Simulation summary

According to optB88-vdW//rev-vdW-DF2, cyclo[C(CC)CCC(CH)CHCH]_ad + O_ad → cyclo[C(C)CCC(CC)CHCH]_ad + OH_ad on the (10-15) surface of Ru (remark: the same calculation in rev-vdW-DF2 missed its lab check) has an activation barrier from reactants adsorbed at infinite separation of 1.80 eV.

At the RPBE//rev-vdW-DF2 level, the conversion of adsorbed MoF5 and adsorbed zinc into adsorbed MoF4 and adsorbed ZnF on Mo(110) (remark: only an estimate, as no saddle converged) shows an activation barrier from reactants adsorbed at infinite separation of 0.71 eV.